DFT results

## gas-phase reaction SiCl3(acac) → SiCl2(acac) + Cl, acac: acetylacetonato
PBE0-D3(BJ) results
Si-L bond length in the reactant (L = leaving ligand, bound through Cl): 2.116 angstrom
Σ(Wiberg-Mayer bond orders) to the leaving ligand: 0.76
relaxed bond stiffness (inverse compliance) of the bond being cleaved: 197 N/m
Bader charge of the leaving ligand in the reactant: -0.76 e
De to unrelaxed fragments: 446 kJ mol⁻¹